With Ziman's formula (on r2SCAN's electron-phonon coupling, with PBEsol's spin-orbit correction), we obtain for Ca3La3Pt4 (space group Amm2) a relative temperature coefficient of the electron-phonon resistivity, d(ln ρ)/dT, at 300 K of 0.342 % per K. With Ziman's formula (on r2SCAN's electron-phonon coupling, with PBEsol's spin-orbit correction), we obtain for Sc3Zr2Sb3 (space group P63/mcm) a relative temperature coefficient of the electron-phonon resistivity, d(ln ρ)/dT, at 300 K of 0.366 % per K. With Ziman's formula (on r2SCAN's electron-phonon coupling, with PBEsol's spin-orbit correction), we obtain for Sc2HfN3 (space group P-3m1, No. 164) a relative temperature coefficient of the electron-phonon resistivity, d(ln ρ)/dT, at 300 K of 0.493 % per K. With Ziman's formula (on r2SCAN's electron-phonon coupling, with PBEsol's spin-orbit correction), we obtain for Sc3SnN2 (space group P63/mmc, No. 194) a relative temperature coefficient of the electron-phonon resistivity, d(ln ρ)/dT, at 300 K of 0.420 % per K. With Ziman's formula (on r2SCAN's electron-phonon coupling, with PBEsol's spin-orbit correction), we obtain for ScHfRuRh (space group F-43m, No. 216) (spin-orbit: if heavy) a relative temperature coefficient of the electron-phonon resistivity, d(ln ρ)/dT, at 300 K of 0.365 % per K. With Ziman's formula (on r2SCAN's electron-phonon coupling, with PBEsol's spin-orbit correction), we obtain for Hf5Zr2N2 (space group C2/m, No. 12) a relative temperature coefficient of the electron-phonon resistivity, d(ln ρ)/dT, at 300 K of 0.365 % per K.